Simulation summary

TiRu7 in P-6m2 was studied in BEEF-vdW, where its V/N equals 14 Å3/atom. Ba2AuCu in R3m (+1.2% uniaxial strain along [1-100]) was studied in r2SCAN (remark: without LO-TO splitting), where its maximum zone-center phonon frequency (no LO-TO splitting) equals 132 cm⁻¹. In2GaAs2Sb in P-3m1, trigonal was studied in r2SCAN, where its E_form equals -0.1 eV/atom. Within r²SCAN+D3(BJ), Cd4Cl3FAt4 in I-42m, tetragonal is found to have an effective mass of electrons of 0.13 m_e. Cu7Si (copper silicide) in Fm-3m, cubic was studied in r2SCAN, where its bulk resistivity at room temperature equals 6 μΩ·cm. Within EAM (force field), intermetallic Zr2PdAl3 in R-3m, rhombohedral (remark: doubtful: it relaxed to a cell whose proportions differ from the given one's by over 8%) is found to have an elastic stiffness coefficient c44 of 32.94 GPa, a Hill-averaged Poisson ratio of 0.375, a longitudinal sound velocity vl (polycrystalline) of 5.461 km s⁻¹, an isotropic aggregate VS of 2.439 km s⁻¹ and a θD from elastic constants of 310.7 K. Within PBEsol, TiTa2W3 in P-3m1 (remark: without LO-TO splitting) is found to have a maximum zone-center phonon frequency (no LO-TO splitting) of 266 cm⁻¹. AgAu2TeSe3I in Cm, monoclinic (+3% [001] uniaxial strain) was studied in PET-OMAD-S (machine-learned potential) (remark: without LO-TO splitting), where its maximum zone-center phonon frequency (no LO-TO splitting) equals 215 cm⁻¹. Within GAM, In3Ga2As2P3 in R3m, rhombohedral is found to have a V/N of 26 Å3/atom. Within r2SCAN, intermetallic VMn2Al in I4/mmm, tetragonal (remark: doubtful) is found to have a V/N of 14 Å3/atom. Within r2SCAN, In4BNP4 in Cm, monoclinic is found to have an E_form of -0.1 eV/atom. intermetallic BaCu in R-3m, rhombohedral was studied in rev-vdW-DF2, where its density of electronic states g(E) within roughly 0.2 eV on either side of the Fermi level equals 0.653 states/eV per atom. PtTeI2 in P2_1/m, monoclinic was studied in r²SCAN+rVV10 (remark: without LO-TO splitting), where its maximum zone-center phonon frequency (no LO-TO splitting) equals 198 cm⁻¹. GaAl2N3 (gallium aluminum nitride) in I-4m2, tetragonal (-3% [001] uniaxial strain) was studied in PET-OMat-S+D3(BJ) (machine-learned potential), where its V/N equals 11 Å3/atom. MoAlB4 (molybdenum aluminum boride) in P6/mmm, hexagonal (-0.8% [1-100] uniaxial strain) was studied in r2SCAN, where its density of electronic states g(E) within roughly 0.2 eV on either side of the Fermi level equals 0.368 states/eV per atom, its E_strained − E_unstrained equals 0.972 meV atom⁻¹ and its tension-positive uniaxial stress equals -4.429 GPa. BaC2N2Se2 in C2/c, monoclinic was studied in HSE06, where its calculated bandgap equals 4.6 eV. Within PBEsol, Au2InAg2Sb in P-4m2 is found to have a lowest zone-center optical phonon frequency (negative if imaginary) of 37.30 cm⁻¹. Within PBEsol, MgCdZnTeSe2 in C2, monoclinic is found to have a longitudinal sound velocity vl (polycrystalline) of 3.825 km s⁻¹, an isotropic aggregate VS of 1.857 km s⁻¹ and a θD from elastic constants of 206.2 K. Within HISS, FeGa2Si in P63/mmc (-2.4% biaxial strain in the (0001) plane) (remark: without LO-TO splitting) is found to have a maximum zone-center phonon frequency (no LO-TO splitting) of 450 cm⁻¹. YGa3N4 (yttrium gallium nitride) in I-42m, tetragonal was studied in r2SCAN (remark: without LO-TO splitting), where its maximum zone-center phonon frequency (no LO-TO splitting) equals 645 cm⁻¹. Within r²SCAN+D3(BJ)-ATM, Y3CuO6 (yttrium copper oxide) in P-1, triclinic (remark: doubtful) is found to have a directionally averaged hole effective mass (harmonic mean) of 1.412 m_e. Within PET-MAD-S 1.6 (machine-learned potential), Ag3PSe4 in Pmn2_1, orthorhombic (remark: without LO-TO splitting) is found to have a maximum zone-center phonon frequency (no LO-TO splitting) of 404 cm⁻¹. Within r2SCAN, Cs2KLa3Te6 in C2/m is found to have a lattice parameter a of 8.242 angstrom, a unit-cell parameter b of 14.27 angstrom, a c lattice constant of 9.131 angstrom, a mass per unit volume of 4.822 g/cm³, an average nearest-neighbor distance ⟨dNN⟩ of 3.379 angstrom and a cell angle beta (conventional cell) of 107.5 degrees. Within r²SCAN+D4, Cu2SbPS8 in C2 is found to have a directionally averaged hole effective mass (harmonic mean) of 1.812 m_e and an E_mix (ref. CuPS4 and CuSbS4, both P-1) of -1.984 meV atom⁻¹. Within PET-OMat-S+D3(BJ) (machine-learned potential), Cs2SnBr4I2 in I4/mmm, tetragonal is found to have an E_form of -1.5 eV/atom. calcium metatantalate in P-31m, trigonal was studied in r2SCAN, where its mass per unit volume equals 6.874 g/cm³, its average nearest-neighbor distance ⟨dNN⟩ equals 2.038 angstrom, its lattice parameter a equals 5.288 angstrom, its c lattice constant equals 4.966 angstrom and its mean bond length between the Ca site and its 6 nearest neighbours equals 2.409 angstrom. Within vdW-DF, Mg6S5Te in Cm is found to have a calculated smallest direct gap of 2.072 eV. Within r2SCAN, Co2HfSi2 in I4/mmm (-1.5% biaxial strain in the (100) plane) is found to have a λe-ph of 0.219 and an electron mean free path λ (300 K) of 11.57 nm. Within GAM, ZrTiHf2O8 in C222 is found to have a V/N of 14 Å3/atom. ZrNb2ReS8 (zirconium niobium rhenium sulfide) in P3m1, trigonal (+1.6% (0001) biaxial strain, out-of-plane dimension fixed) was studied in LDA, where its density of electronic states g(E) within roughly 0.4 eV on either side of the Fermi level equals 0.620 states/eV per atom and its maximum site-projected spin moment equals 0.000 Bohr magnetons. Within PET-OMat-S (machine-learned potential), intermetallic Sc4NiIr3 in I4/mmm, tetragonal is found to have an E_form of -0.9 eV/atom. Within r2SCAN, Al4N3As in P3m1, trigonal (pressure: 3 GPa) is found to have a lowest zone-center optical phonon frequency (negative if imaginary) of 25.57 cm⁻¹.